compound	system	functional	remark	atomic spin population (Voronoi partitioning) [electrons]	atomic s spin population ρ_s (PAW sphere) [electrons]	site-projected net spin of p character (PAW sphere) [electrons]	d contribution to the site's PAW-sphere spin magnetisation [electrons]
ferroelectric orthorhombic hafnium dioxide	complex of a fluorine-for-oxygen substitution and a lanthanum-for-hafnium substitution, charge -1, spin 1/2, on the O site with 3 Hf at a mean 2.10 Å, about C1 symmetry, nucleus: Hf with 7 O at 2.05 to 2.25 Å, 3.14 Å from the atom with the most spin	hybrid DFT (HSE06)	this charge is never the stable one; the electron may be partly the host's own	0.222	0.001	0.004	0.171